Calculations on the elementary step SiH3I* + * → SiH3* + I* on TaSi2(10-12) with Si termination with RPBE//rev-vdW-DF2 (remark: not checked against measurements; the surface itself rearranges) yield an energy change of the surface reaction, each species adsorbed on its own of -1.05 eV. With r²SCAN+rVV10 on rescaled rev-vdW-DF2 geometries, we obtain for Ge substituting for one Ni atom at a depth of 1.4 Å in Al-terminated NiAl(100) (remark: the same calculation in rev-vdW-DF2 missed its lab check on pure metals; metastable, as the impurity lies over 1 eV lower away from the site; reference state: run without spin, though it may be magnetic) an energy of segregation from the corresponding site 4.3 Å deep to this site (negative if favorable) of -0.23 eV. Calculations on the splitting of CHOH* into CH* and OH* on the Mo5Si3(110) surface with silicon as the outermost layer with RPBE//rev-vdW-DF2 yield an energy barrier for the surface reaction from the adsorbed initial state of 0.05 eV. Calculations on the reaction tBuCOOH → C5H10O2(CH3)* (in which the surface's Si-C bond parts, with what it took from the surface in brackets; tBuCOOH = pivalic acid) on methylated amorphous SiO2 as a model for SiOCH, with 2.8 Si–CH3 nm⁻² and 1.4 OH nm⁻² (slab cell with a surface area of 1.45 nm²) with r²SCAN+rVV10 (remark: not checked against measurements; one patch of a glass that a learned potential made; the slab may have a lower form) yield a reaction energy from the separated reactants to the adsorbed products of -0.87 eV. With transition-state theory on optB88-vdW//r²SCAN+rVV10, we obtain for the reaction [C2H3O2]* + MoO2Br2 → Br* + [C2H3O2]MoO2Br* at a full inhibitor layer of acetic acid (bound by AcOH → C2H3O2* + ½ H2; 5.6 per nm²) on clean (100)-oriented TiN surface (1.78 nm² supercell, gas pressure 10 Pa) (remark: not checked against measurements; from a constrained structure, not a true saddle; the adsorbed precursor is ionized, so this holds only at about one per cell; the constraint may raise the top; with estimated vibrations) a kB T² d ln k/dT for the reaction from the adsorbed state at 400 °C of 1.37 eV, a log10 of the surface reaction rate constant relative to the adsorbed state, k in s⁻¹, T = 400 °C of 0.9 and a base-10 logarithm of the per-site forward rate in s⁻¹ at 400 °C, assuming no reverse reaction of -6.8. Calculations on the gas-phase reaction [Bi(OtBu)3]2 → 2 Bi(OtBu)3 with PBE0-D3(BJ) (remark: not checked against measurements) yield a dissociation enthalpy (T = 298 K) of 67.3 kJ/mol and a reaction entropy at 298 K and 1 bar of 231 J/(mol K). Calculations on N_i in m-HfO2 (lowest-energy structure taken separately for each charge) with DFT-r2SCAN (remark: the supercell may bias an open shell's anisotropy; not checked against measurements) yield a sensitivity of the defect formation energy to biaxial tensile strain in the (001) plane, charge state +2, electron chemical potential at the VBM of -106 meV/% and a dE_f/dε (uniaxial stress ∥ [100], tensile ε > 0, q = +2, EF = E_VBM) of 9 meV/%. With HISS, we obtain for Co_i in α-Al2O3 (net spin moment: 3 μB for charge +2, 2 μB for charge +1) (remark: such values missed their lab check) a Franck–Condon relaxation energy in charge state +2 after a vertical transition from charge state +1 of 1.33 eV, a Huang-Rhys parameter for charge state +2, from the relaxed geometry of charge state +1 of 15, an effective vibrational energy ħΩ of the charge +2 state along the +2/+1 configuration coordinate of 79 meV, a Franck–Condon relaxation energy in charge state +1 after a vertical transition from charge state +2 of 1.32 eV, a Huang-Rhys parameter for charge state +1, from the relaxed geometry of charge state +2 of 15 and an effective vibrational energy ħΩ of the charge +1 state along the +2/+1 configuration coordinate of 79 meV. With DFT-r2SCAN, we obtain for a Ga atom (neighbours O at 1.81, 1.91 and 1.96 Å; nearest metal Zn at 3.05 Å; 1.8 Å from the defect) with the most spin in its sphere at an O vacancy (charge +1; the missing O was bonded to 2 Ga and 1 Zn; nearest metals Ga at 1.8 Å, Zn at 2.0 Å, Ga at 2.6 Å, Ga at 3.0 Å and Zn at 3.5 Å) in amorphous InGaZnO4 (cooled at 3 K/ps) (remark: not checked against measurements; a learned potential made the glass; this method's Ga and In couplings were 30 to 70% too small in two measured radicals; the isotropic part lacks core polarization; this form is never the stable one in HSE06) an isotropic hyperfine parameter for ⁶⁹Ga of 2638 MHz, a principal ⁶⁹Ga hyperfine coupling constant of smallest magnitude of 2565 MHz, a principal ⁶⁹Ga hyperfine coupling constant of intermediate magnitude of 2566 MHz and a gallium-69 principal hyperfine parameter A of largest magnitude of 2781 MHz. With transition-state theory on optB88-vdW//r²SCAN+rVV10, we obtain for bis(ethylcyclopentadienyl)ruthenium adsorbed on a full inhibitor layer of pentanenitrile (bound by BuCN → C5H8N* + ½ H2; 2.5 per nm²) on clean (0001) surface of ruthenium (1.57 nm² supercell, gas pressure 10 Pa) (remark: not checked against measurements; with estimated vibrations) a log10(equilibrium coverage) of the molecularly adsorbed species at 250 °C, as a fraction of sites and with reactions neglected of -5.0. Calculations on CH2C(CH)CH2 adsorbed on CsCl-type RuSi(110) with Ru/Si termination with rev-vdW-DF2 (remark: this method missed its lab check) yield a formation energy (reference species: CH4(g), H2(g)) of 4.25 eV. With scalar-relativistic PBE0, we obtain for a free pair of neutral lithium and vanadium atoms (energies in the center-of-mass system, collision at zero impact parameter, lowest state found) (remark: not checked against measurements) a minimum approach distance at an energy of 1 eV of 1.716 Å, a minimum approach distance at an energy of 3 eV of 1.477 Å, a minimum approach distance at an energy of 10 eV of 1.136 Å, a minimum approach distance at an energy of 30 eV of 0.880 Å, a minimum approach distance at an energy of 100 eV of 0.621 Å and a minimum approach distance at an energy of 300 eV of 0.4175 Å.